First-principles data

crystal & symmetry & system & expt. & theory & result \\
\hline
MnIn2O4 & Fd-3m & - & - & MACE-MPA-0 (machine-learned potential) & volume 13.7 Å³/atom \\
zinc-blende InP & No. 216 & - & band gap 1.29 eV (zincblende, 300 K) & HSE06@PBE & computed band gap E_g 1.06 eV \\
orthorhombic NiZrSi2 & No. 31 & -0.8% biaxial strain in the (001) plane & - & DFT-PBE & mean density of states in a window of roughly ±0.2 eV centred on E_F 0.300 states/eV per atom; total energy per atom referenced to zero strain 1.785 meV atom⁻¹; ⟨σ_∥⟩ (tension positive) -2.210 GPa \\
orthorhombic Nb3Ta2C2N3 & No. 38 & +3.6% biaxial strain in the (001) plane, other dimensions held & - & MACE-MPA-0 (machine-learned potential) & total energy per atom referenced to zero strain 66.15 meV atom⁻¹; ⟨σ_∥⟩ (tension positive) 23.91 GPa \\